Computed values

r²SCAN run on magnesium zinc sulfide MgZnS2 in P-4m2, (001) plane strained biaxially by +2%, remaining dimensions unchanged finished: E(ε) − E(0) = 7.101 meV per atom, average in-plane normal stress (+ tensile, − compressive) = 2.679 GPa
HISS run on scheelite-type SrZnF4 finished: computed energy band gap = 8.69 eV
OFR2 run on SrCa2Zn in P4/mmm finished: formation enthalpy = -0.08 eV per atom
OFR2 run on CrMo2Os6Si3 in Immm finished: electronic density of states near the Fermi level (within about 0.4 eV) = 0.848 states/eV per atom
GGA-PBEsol run on copper yttrium gallium sulfide Cu2YGaS4 in I-4 finished: formation enthalpy = -0.91 eV per atom
HSE06 run on rubidium copper hafnium sulfide Rb2Cu2HfS4 in C222, +1.5% [001] uniaxial strain finished: lattice parameter a = 5.756 Å, b lattice parameter = 13.46 Å, c-axis lattice parameter = 5.852 Å, ρ = 4.431 g/cm3, average nearest-neighbor distance ⟨dNN⟩ = 2.643 Å, distance from hafnium to the closest atom in its first coordination shell = 2.380 Å
PET-OMAD-S (machine-learned potential) run on indium tin antimonide InSnSb in P6_3mc (remark: without LO-TO splitting) finished: highest-frequency Γ mode without LO–TO splitting = 129 cm⁻¹
r²SCAN run on SrGaB2O6 in R-3, ε_biax = -0.5% in the (0001) plane finished: lowest zone-center optical phonon frequency (negative if imaginary) = 125.1 cm⁻¹
HSE06 run on BaPdInZn2 intermetallic in I4mm finished: computed energy band gap = 0.00 eV
LDA run on AlB3As2P2 in Fmm2 finished: volume per atom = 14.2 Å^3/atom
HSE06 run on MgCuPd2 intermetallic in P4/mmm finished: lowest zone-center optical phonon frequency (negative if imaginary) = 73.32 cm⁻¹
GGA-PBEsol run on Ir2RhAl3 in Cmmm finished: electronic density of states near the Fermi level (within about 0.2 eV) = 0.330 states/eV per atom, arithmetic mean of the Voigt and Reuss shear moduli = 113.5 GPa, E_VRH = 293.4 GPa, Voigt-Reuss-Hill Poisson ratio ν_VRH = 0.292, polycrystalline longitudinal sound velocity = 5.714 km/s, aggregate shear-wave velocity VS = 3.097 km/s
GFN1-xTB (tight binding) run on In3P2As in I-4m2 finished: bulk modulus B = 62 GPa
N12 run on LaIrAl3 intermetallic in I4mm finished: electronic density of states near the Fermi level (within about 0.2 eV) = 0.620 states/eV per atom
GGA-PBEsol run on strontium indium lead chloride SrIn2PbCl6 in R3 finished: lowest zone-center optical phonon frequency (negative if imaginary) = 43.99 cm⁻¹, relative permittivity εr (electronic contribution, averaged over directions) = 3.750, long-wavelength index of refraction (isotropic average) = 1.937, optical anisotropy Δn (ne − no) = -0.032
HSE06 run on AlCu intermetallic in P6/mmm, +2.4% axial strain along [1-100] at fixed cross-section finished: electronic density of states near the Fermi level (within about 0.2 eV) = 0.259 states/eV per atom, uniaxial tensile stress (negative in compression) = 3.697 GPa
HSE06 run on lanthanum yttrium thallium sulfide LaYTl2S4 in P2/m, ε_biax = +1.6% in the (001) plane finished: computed Eg^dir = 2.645 eV
r²SCAN run on palladium gold nitride PdAu3N in Pm-3m finished: ρ(300 K) = 63.9 μΩ·cm
PET-MAD-S 1.6 (machine-learned potential) run on HgZn3Se3Te in P3m1 finished: bulk modulus B = 52 GPa
HSE06 run on Ag2TiInO4 in C2/m (remark: not the ground state; doubtful) finished: computed energy band gap = 0.53 eV
r²SCAN run on Sn4SSe2Te in R3m (remark: doubtful: the gap is so narrow that the bands may be inverted) finished: reciprocal of the direction-averaged inverse hole effective mass = 0.300 m_0
r²SCAN run on Gd2La2O3N in Pm finished: volume per atom = 16.0 Å^3/atom
BLYP run on Sc6AsPS4 in C2/m (remark: doubtful: it includes the strain energy of another functional's geometry) finished: E_mix (ref. Sc3AsS2 and Sc3PS2, both P-3m1) = 1.467 meV per atom
r2SCAN+D3(BJ) run on zirconium molybdenum sulfide ZrMoS4 in Pm, ε_biax = -1.5% in the (001) plane finished: electronic density of states near the Fermi level (within about 0.2 eV) = 0.547 states/eV per atom, E(ε) − E(0) = 5.992 meV per atom, average in-plane normal stress (+ tensile, − compressive) = -3.387 GPa